Simulation summary

Task: estimate the LAK on r2SCAN geometries result for an O atom (bonded to 2 In, 1 Ga and 1 Zn at 1.92 to 2.18 Å) in InGaZnO<sub>4</sub> (amorphous, quench rate = 3 K/ps) (defect-free, melt-quenched sample 6) (remark: such values missed their lab check; a learned potential made the glass).
Answer: ¹⁷O QCC (C_Q) 1.63 MHz

Task: estimate the LAK on r2SCAN geometries result for an O atom (bonded to 2 In and 1 Ga; 2.97 Å from the defect) at an O vacancy (charge 0; the missing O was bonded to 4 In; nearest metals In at 1.7 Å, In at 2.1 Å, In at 2.1 Å, In at 2.3 Å and Ga at 3.3 Å) in a-InGaZnO (In:Ga:Zn = 3:2:1) (remark: such values missed their lab check; a learned potential made the glass).
Answer: ¹⁷O QCC (C_Q) 4.84 MHz

Q: What does HSE06 on r2SCAN geometries give for an O atom (bonded to 1 In and 3 Zn; 3.37 Å from the defect) at an O vacancy holding one H (charge -1; as H on metal; the missing O was bonded to 1 Ga and 3 Zn; nearest metals Zn at 1.5 Å, Ga at 1.7 Å, Zn at 2.0 Å, Zn at 2.3 Å and Ga at 3.5 Å) in a-InGaZnO (In:Ga:Zn = 1:3:6) (remark: such values missed their lab check; a learned potential made the glass; metals trap two of the electrons, and in HSE06 such forms are almost never as stable as charge +1)?
A: The ¹⁷O QCC (C_Q) is 1.61 MHz.

Task: estimate the LAK on r2SCAN geometries result for an O atom (bonded to 2 In and 1 Ga; 2.76 Å from the defect) at interstitial H (charge -1; as H on metal; nearest metals In at 1.9 Å, In at 2.0 Å, Ga at 3.2 Å, Ga at 3.2 Å and In at 3.5 Å) in indium gallium oxide (amorphous, 1 In per 2 Ga) (remark: such values missed their lab check; a learned potential made the glass; usually not the lowest form at this charge; includes a lasting rearrangement of the glass).
Answer: ¹⁷O QCC (C_Q) 4.49 MHz